First-principles data

* RbB3S5 [P1]: HISS+SOC calculated direct gap Eg,dir 4.064 eV
* Zr2YN3 [I4/mmm], ε_biax = -1% in the (001) plane: WC electronic DOS in a window of about ±0.2 eV centered on the Fermi energy 0.259 states/eV per atom, strain energy Es 4.402 meV/atom, mean in-plane stress (negative in compression) -5.897 GPa
* Ni2CuPt3Nb6 [C2/m]: LDA (remark: doubtful: it includes the strain energy of another functional's geometry) energy of mixing ΔE_mix (reference states: Nb2PtNi and Nb2PtCu, both in space group P4/mmm) -2.604 meV/atom
* AgYSSe [R3m]: TPSS hole effective mass (harmonic mean over directions) 0.339 mₑ
* CrGe2 [Fmmm]: vdW-DF3-opt1 electronic DOS in a window of about ±0.4 eV centered on the Fermi energy 0.362 states/eV per atom
* Ba3Ca2SnS6 [C2]: HSE06 (remark: doubtful: it includes the strain energy of another functional's geometry) E_form -1.94 eV per atom
* NaH2N [P2_1/m]: WC calculated band gap 1.92 eV
* In3PtRh2Mg3 [P-62m]: r2SCAN a 7.588 Å, lattice parameter c 3.190 Å, density 8.540 g cm⁻³, mean nearest-neighbour distance 2.740 Å